First-principles data

## monoclinic B$_4$C (boron carbide) [Cm], phosphorus in an interstitial position
r²SCAN results
remark: this charge state isn't settled
distance from the P atom to its nearest neighbour, C (charge +3): 1.64 Å
distance from the P atom to its nearest neighbour, C (charge +2): 1.82 Å
distance from the P atom to its nearest neighbour, B (charge 0): 1.83 Å
distance from the P atom to its nearest neighbour, B (charge -1): 1.82 Å
distance from the P atom to its nearest neighbour, B (charge -3): 1.80 Å